[DFT (PBE)] InCuGa2O4 in No. 187 (remark: without LO-TO splitting): highest Γ-point phonon frequency = 674 cm^-1